formula & symmetry & method & bulk modulus B [GPa] & measured \\
\hline
Sc2Ti6N7 & P4332 & r2SCAN meta-GGA & 231 & - \\
TiVMo & P3m1 & r2SCAN meta-GGA & 169 & - \\
LuBi2O4Cl & P4/mmm & r²SCAN+U & 80 & - \\
MgHf2N3 & P-3m1 & r2SCAN meta-GGA & 220 & - \\
Mo2P3 & P-6m2 & r2SCAN meta-GGA & 180 & - \\
Cd4Ta2O9 & P-3c1 & r2SCAN meta-GGA & 152 & - \\
SrIF & P4/nmm & r²SCAN+rVV10 & 25 & - \\
V12Al3C8 & P63/mcm & r2SCAN meta-GGA & 212 & - \\
Zr2MnSb3 & P-4m2 & r2SCAN meta-GGA & 89 & - \\
Re7CN2 & P3m1 & r2SCAN meta-GGA & 416 & - \\
MnPd8Cu2 & C2/m & r2SCAN meta-GGA & 172 & - \\
La3TaN4 & C2/m & r2SCAN meta-GGA & 148 & - \\
ZrRhIr2Au2 & C2/m & r2SCAN meta-GGA & 213 & - \\
NaCd2Ta2N5 & Cmc21 & r2SCAN meta-GGA & 108 & - \\
GaAlN2 & Pmc21 & r²SCAN+rVV10 & 207 & - \\
Si4TeSe7 & P2 & r2SCAN meta-GGA & 23 & - \\
BaSr(CN2)2 & P4/nbm & r2SCAN meta-GGA & 68 & - \\
Ni3Ir3B5 & Cmcm & r2SCAN meta-GGA & 255 & - \\
NaGdCd10O8S4 & P1 & r2SCAN meta-GGA & 76 & - \\
LuCuHfS4 & P4122 & r2SCAN meta-GGA & 81 & - \\
Sr2Ir2Zn & P-3m1 & r²SCAN+rVV10 & 49 & - \\
SiC & Pbam & r²SCAN+rVV10 & 225 & SiC (3C, F-43m): bulk modulus = 218 GPa (XRD) \\
Ti2VN3 & Immm & r2SCAN meta-GGA & 280 & - \\
Al4CO4 & Cmc21 & r2SCAN meta-GGA & 138 & - \\